{"formula": "α-cristobalite SiO2(101) with 2.4 OSiMe3 and 2.4 OH per nm²", "case": "C atom (in a molecule with no bond to the surface; bonded to 3 H and N; C-N 1.45 Å; one of 7 alike) of intact adsorbed Sn(NMe2)4, coverage 0.61 per nm²", "xc": "HSE06 ΔSCF on r2SCAN+rVV10 geometries", "remark": "not checked against measurements; one of several forms of this termination; at best metastable, as a reacted form is lower", "ΔE_B(C 1s) vs. gas-phase Sn[N(CH3)2]4 (C bonded to 3 H and N) [eV]": -0.50}